rutile GeO2 (P42/mnm), Ir on Ge's site, charge 0, spin 1/2, about D2h symmetry, nucleus: Ir with 6 O at 1.94 to 1.97 Å, part of the defect and with the most spin by HSE (remark: transition-metal guests' couplings missed their lab check; the orbital term is left out, and may be large; the isotropic part lacks core polarization; in a test radical the isotropic part was over 25% off the all-electron value) → anisotropic ¹⁹³Ir hyperfine constant b (A∥ = a + 2b) -22.4 MHz
α-Al₂O₃, interstitial Ir atom, charge -2, spin 1/2, about C1 symmetry, nucleus: Ir with 4 Al at 2.21 to 2.53 Å and 4 O at 2.28 to 2.51 Å, part of the defect and with the most spin by HSE (remark: transition-metal guests' couplings missed their lab check; a lower, rearranged state exists; the orbital term is left out, and may be large; the isotropic part lacks core polarization; in a test radical the isotropic part was over 25% off the all-electron value) → anisotropic ¹⁹³Ir hyperfine constant b (A∥ = a + 2b) 9.76 MHz
wurtzite GaN (P63mc), interstitial Ir, charge 0, spin 1/2, about Cs symmetry, nucleus: Ir with 3 N at 1.99 to 2.44 Å and 5 Ga at 2.21 to 2.58 Å, part of the defect and with the most spin by r2SCAN on HSE06 geometries (remark: transition-metal guests' couplings missed their lab check; the orbital term is left out, and may be large; the isotropic part lacks core polarization; in a test radical the isotropic part was over 25% off the all-electron value) → anisotropic ¹⁹³Ir hyperfine constant b (A∥ = a + 2b) -14.8 MHz
monoclinic HfO₂, substitutional Ir on the Hf site, charge +2, spin 3/2, about C1 symmetry, nucleus: Ir with 6 O at 1.86 to 2.01 Å, part of the defect and with the most spin by DD-PBE0 on HSE06 geometries (remark: transition-metal guests' couplings missed their lab check; the ground state is unsure; the orbital term is left out, and may be large; the isotropic part lacks core polarization) → anisotropic ¹⁹³Ir hyperfine constant b (A∥ = a + 2b) 1.53 MHz